HfGe2 (hafnium digermanide), (100) slab, about 8 Å thick, with Pb for the outermost Ge / DFT (LDA) / work function: 4.5 eV
α-CTa2 [P-3m1], (11-20) surface, 7.7 Å film / rev-vdW-DF2 / work function: 3.9 eV
TiRu6Si5 [Cmmm], (010) surface, 18.7 Å film / DFT-HSE06 / work function: 4.9 eV
Mg2La3Ag [P4/mmm], (110) surface, 11.0 Å film / SG4 / work function: 2.9 eV
PdAl2 [Fm-3m], (110) face, 18.7 Å film / DFT-PBEsol / work function: 4.5 eV
Ni2CuAl2 [P3m1], (11-20) surface, 7.9 Å film / DFT-r2SCAN / work function: 4.7 eV
ordered AlP0.2Sb0.8 [I-4], (100) face, 4.7 Å film / DFT-r2SCAN / work function: 4.3 eV
Ge2Te3 [P-31m], two-dimensional structure, 1 layer / rVV10 / work function: 5.2 eV
BaCu2P4 [Fddd], (010) surface, 10.0 Å film / DFT-r2SCAN / work function: 3.7 eV
Ga2V2O7 [C2/m], (010) face, 4.3 Å film / DFT-r2SCAN / work function: 4.6 eV
Zr2Co2Al [Immm], (100) face, 4.0 Å film / DFT-r2SCAN / work function: 4.1 eV
Mg4RhNi [I422], (100) surface, 9.3 Å film / DFT-PBEsol / work function: 3.5 eV